{"formula": "orthorhombic TlO4Cl", "sg": "Pnma", "case": "(100) surface, 9.3 Å film", "xc": "mTASK", "calculated smallest direct gap [eV]": 6.917}
{"formula": "triclinic AgGaP2Se5S", "sg": "P1", "xc": "r2SCAN+D3(BJ)", "absorption edge at α = 10 μm⁻¹ [eV]": 2.413, "spectral reflectance at 589 nm [%]": 29.52, "optical constant n at 589 nm": 3.363, "extinction coefficient at 589 nm": 0.227, "optical constant n at 193 nm": 2.460, "extinction coefficient at 193 nm": 1.819}
{"formula": "Ca2Ir3Rh", "sg": "R-3m", "xc": "DFT-r2SCAN", "mean atomic volume [Å³ per atom]": 18}
{"formula": "Magnéli phase Ti5O9", "xc": "BEEF-vdW", "density of electronic states g(E) within roughly 0.4 eV on either side of the Fermi level [states/eV per atom]": 0.542, "degree of spin polarisation around EF [%]": 38.81, "highest spin magnetic moment among all atomic sites [μB]": 0.520}
{"formula": "monoclinic KLuW", "sg": "C2/c", "case": "neutral O-site vacancy (site 3 of 4), 48-atom cell, from the pure elements", "xc": "DFT-r2SCAN", "defect formation enthalpy ΔHf [eV]": 5.7}
{"formula": "Ni4Au2Si7", "sg": "C2/m", "case": "(001) surface, 22.4 Å film", "xc": "DFT (LDA)", "density of electronic states g(E) within roughly 0.2 eV on either side of the Fermi level [states/eV per atom]": 0.320}
{"formula": "Ti2MoGe2Si4", "case": "(001)-oriented film, about 13 Å thick (on the ordered crystal's own axes), with Pt for the outermost Si", "xc": "DFT-PBEsol", "workfunction [eV]": 4.8}
{"formula": "trigonal Mg2Al2Se5", "sg": "P-3m1", "xc": "DFT-PBEsol", "calculated band gap [eV]": 1.2}
{"formula": "YZnGa2", "sg": "P4/mmm", "case": "neutral Zn vacancy, 32-atom cell, from the pure elements", "xc": "r2SCAN+SOC", "remark": "doubtful: it includes the strain energy of another functional's geometry", "defect formation enthalpy ΔHf [eV]": 1.0}
{"formula": "trigonal KCdSbCl6", "sg": "P312", "case": "(11-20)-oriented surface, 6.8 Å film", "xc": "DFT-PBEsol", "conduction band minimum below the vacuum level [eV]": 3.5}
{"formula": "chalcopyrite CuGaTe2", "sg": "I-42d", "case": "Fe substituting for Cu, 1 in 8", "xc": "DFT-r2SCAN", "M_tot per cell [μB]": 3, "highest spin magnetic moment among all atomic sites [μB]": 2.847}
{"formula": "rhombohedral CoAg3Al3", "sg": "R3m", "case": "neutral Al-site vacancy (site 3 of 3), 28-atom cell", "xc": "DFT-PBEsol", "average outward movement of the atoms coordinating the defect site [Å]": -0.008}